* NbFe₄Ru [F4̄3m, cubic]: r²SCAN shear modulus 95.3 GPa, Young's modulus 245 GPa, Poisson ratio 0.28, density 8.77 g/cm³, hydrostatic bulk modulus 189 GPa, universal anisotropy index 0.01
* TiNi₂Ir [P4/mmm, tetragonal]: r²SCAN shear modulus 122 GPa, Young's modulus 313 GPa, Poisson ratio 0.28, density 11.9 g/cm³, hydrostatic bulk modulus 239 GPa, universal anisotropy index 0.62
* CrH₁₆C₈O₂Br₂ [P1̄, triclinic]: r2SCAN+rVV10 shear modulus 9.4 GPa, Young's modulus 23.7 GPa, Poisson ratio 0.26, density 2.24 g/cm³, hydrostatic bulk modulus 16.1 GPa, universal anisotropy index 1.4
* Na₂LiBe₂F₇ [P4̄2₁m, tetragonal]: r²SCAN shear modulus 16.7 GPa, Young's modulus 44.3 GPa, Poisson ratio 0.33, density 2.49 g/cm³, hydrostatic bulk modulus 42.4 GPa, universal anisotropy index 0.82
* YRh2Si [P63/mmc]: r²SCAN shear modulus 77.4 GPa, Young's modulus 201 GPa, Poisson ratio 0.30, density 8.11 g/cm³, hydrostatic bulk modulus 168 GPa, universal anisotropy index 0.24
* SrCaNi(PO₄)₂ [P1̄, triclinic]: r2SCAN+U shear modulus 42.3 GPa, Young's modulus 109 GPa, Poisson ratio 0.29, density 3.86 g/cm³, hydrostatic bulk modulus 84.6 GPa, universal anisotropy index 0.35
* La4Cu6MnS10 [P-1]: r²SCAN shear modulus 37.5 GPa, Young's modulus 97.2 GPa, Poisson ratio 0.30, density 5.36 g/cm³, hydrostatic bulk modulus 78.0 GPa, universal anisotropy index 0.38
* Sc₃Zr₂Al [Cmmm, orthorhombic]: r²SCAN shear modulus 43.6 GPa, Young's modulus 109 GPa, Poisson ratio 0.25, density 4.26 g/cm³, hydrostatic bulk modulus 74.1 GPa, universal anisotropy index 1.0
* Ba₂Au₂SbAs [P6̄m2, hexagonal]: r2SCAN+rVV10 shear modulus 32.2 GPa, Young's modulus 81.3 GPa, Poisson ratio 0.26, density 8.30 g/cm³, hydrostatic bulk modulus 53.8 GPa, universal anisotropy index 0.25
* AgGeBO₄ [I4̄, tetragonal]: r²SCAN shear modulus 41.1 GPa, Young's modulus 111 GPa, Poisson ratio 0.35, density 5.08 g/cm³, hydrostatic bulk modulus 126 GPa, universal anisotropy index 0.29
* Ti₅MoSn₂ [I4/mmm, tetragonal]: r²SCAN shear modulus 53.8 GPa, Young's modulus 142 GPa, Poisson ratio 0.32, density 6.75 g/cm³, hydrostatic bulk modulus 130 GPa, universal anisotropy index 0.56
* Hf₄AlC₂Te [P6̄m2, hexagonal]: r²SCAN shear modulus 108 GPa, Young's modulus 259 GPa, Poisson ratio 0.20, density 10.9 g/cm³, hydrostatic bulk modulus 145 GPa, universal anisotropy index 0.02
* Ti₄NbIn₅ [P4/mmm, tetragonal]: r²SCAN shear modulus 60.9 GPa, Young's modulus 152 GPa, Poisson ratio 0.25, density 7.41 g/cm³, hydrostatic bulk modulus 99.6 GPa, universal anisotropy index 0.66
* TeSe₂ [C2, monoclinic]: r2SCAN+rVV10 shear modulus 13.4 GPa, Young's modulus 33.4 GPa, Poisson ratio 0.25, density 5.49 g/cm³, hydrostatic bulk modulus 17.4 GPa, universal anisotropy index 5.9
* Sc8O2N [P-3m1]: r²SCAN shear modulus 37.4 GPa, Young's modulus 96.9 GPa, Poisson ratio 0.29, density 3.20 g/cm³, hydrostatic bulk modulus 74.9 GPa, universal anisotropy index 0.54
* Sr₂PdSn₈ [P4/mmm, tetragonal]: r²SCAN shear modulus 23.7 GPa, Young's modulus 61.7 GPa, Poisson ratio 0.30, density 6.91 g/cm³, hydrostatic bulk modulus 51.6 GPa, universal anisotropy index 0.06
* BiRhO₃ [Cmcm, orthorhombic]: r²SCAN shear modulus 65.3 GPa, Young's modulus 171 GPa, Poisson ratio 0.31, density 9.81 g/cm³, hydrostatic bulk modulus 150 GPa, universal anisotropy index 1.1
* TiRu₆Al₅ [Cmmm, orthorhombic]: r²SCAN shear modulus 114 GPa, Young's modulus 291 GPa, Poisson ratio 0.28, density 8.12 g/cm³, hydrostatic bulk modulus 223 GPa, universal anisotropy index 0.06
* La₃Ni₄Ga₄ [I4̄3m, cubic]: r²SCAN shear modulus 39.3 GPa, Young's modulus 104 GPa, Poisson ratio 0.32, density 7.41 g/cm³, hydrostatic bulk modulus 96.0 GPa, universal anisotropy index 0.00
* Pb2SiO4 [P-1]: r²SCAN shear modulus 18.8 GPa, Young's modulus 49.9 GPa, Poisson ratio 0.33, density 7.44 g/cm³, hydrostatic bulk modulus 45.6 GPa, universal anisotropy index 7.8; vs observed: Pb2SiO4 (monoclinic): density = 7.6 g/cm³ (298 K)
* Cr₃CP [Cmcm, orthorhombic]: r²SCAN shear modulus 112 GPa, Young's modulus 263 GPa, Poisson ratio 0.18, density 5.86 g/cm³, hydrostatic bulk modulus 134 GPa, universal anisotropy index 0.38
* Ti2FeCoSb2 [P-4m2]: r²SCAN shear modulus 74.2 GPa, Young's modulus 187 GPa, Poisson ratio 0.26, density 7.28 g/cm³, hydrostatic bulk modulus 129 GPa, universal anisotropy index 0.03
* HfZrAl [P6₃/mmc, hexagonal]: r²SCAN shear modulus 62.9 GPa, Young's modulus 159 GPa, Poisson ratio 0.26, density 8.15 g/cm³, hydrostatic bulk modulus 112 GPa, universal anisotropy index 0.17
* Sr4BiO6 [R-3c]: r²SCAN shear modulus 38.1 GPa, Young's modulus 99.0 GPa, Poisson ratio 0.30, density 5.99 g/cm³, hydrostatic bulk modulus 80.6 GPa, universal anisotropy index 1.1